At the r²SCAN level, the V_Ni defect in NiSi (nickel monosilicide) [Pnma] shows a relaxation volume in a 96-site supercell of -4.0 Å³. At the DD-r²SCAN level, the C_As defect in c-boron monoarsenide (lowest-energy configuration for each charge state) (remark: not checked against measurements) shows a ΔV_rel (q = -1, E_F = E_V) of -16.8 Å³, a relaxation volume in charge state -1 with the Fermi level at the conduction band minimum of -15.8 Å³, a rate of change of the formation energy with equibiaxial tensile strain in (001), charge -1, Fermi level at the top of the valence band of 234 meV/% and a strain derivative of the defect formation energy under uniaxial tension along [110], charge state -1, Fermi level at the VBM of 115 meV/%. According to r²SCAN, the Al_i defect in Al3Pt2 [P-3m1] has a relaxation volume in a 180-site supercell of 5.8 Å³, a distance from the point-defect atom to the closest aluminum atom of 2.71 Å and a Bader net charge of the aluminum atom forming the defect of 1.78 e. According to r²SCAN, interstitial boron diffusion in Mo (molybdenum) [Im-3m] (highest-energy TS for 3D migration, B neighbors: 4 Mo) (remark: rough, from a coarse k-mesh) has a relaxation volume of 10.1 Å³. According to r²SCAN, H trapped at a vacancy of Ta in TaB2 [P6/mmm] (H next to 1 B) (remark: the real crystal is probably full of vacancies, unlike this ideal one; rough, from a coarse k-mesh) has a relaxation volume of -3.0 Å³. According to HSE, the B_Ga–V_Ga complex in β-gallium sesquioxide [C2/m] (in the energetically most favorable arrangement on its migration route) (remark: a rival form or path lies close; not checked against measurements) has a ΔV_rel (q = -3, E_F = E_V) of 2.2 Å³ and a relaxation volume in charge state -3 with the Fermi level at the conduction band minimum of -20.1 Å³. According to r²SCAN, the V_O–V_O complex in monoclinic hafnium(IV) oxide [P2_1/c] (lowest-energy configuration for each charge state) (remark: the pair may not be bound; not checked against measurements) has a ΔV_rel (q = +2, E_F = E_V) of -1.4 Å³, a relaxation volume in charge state +2 with the Fermi level at the conduction band minimum of 0.3 Å³, a rate of change of the formation energy with equibiaxial tensile strain in (001), charge +2, Fermi level at the top of the valence band of 20 meV/% and a strain derivative of the defect formation energy under uniaxial tension along [100], charge state +2, Fermi level at the VBM of 42 meV/%. According to r²SCAN, the Li_Ag defect in fcc metallic silver (remark: the same calculation in PBEsol missed its lab check) has a relaxation volume of -2.4 Å³, a rate of change of formation energy with (111) in-plane biaxial tensile strain of 17 meV/% and a strain coefficient of the formation energy for uniaxial stress along [100], tension positive of 2 meV/%.